[PBEsol] MgPd7Te2 (space group Fmmm), I substituting for Te, 1 in 6: substitution energy = 1.0 eV
[HSE06] Ga3Al2P4Sb (space group R3m, #160): enthalpy of formation = -0.5 eV per atom
[WC] Zr3Ta2WC6 (space group P1, #1), neutral carbon interstitial (C(i)), supercell size: 36 atoms, reference: pure elements (remark: doubtful: it includes the strain energy of another functional's geometry): E_f = 4.6 eV
[r²SCAN+SOC] Sn2Si6C7Ge (space group R3m, #160), neutral carbon vacancy (V(C)) (site 6 of 7), supercell size: 48 atoms: density of states within about 0.4 eV of the Fermi energy = 0.113 states/eV per atom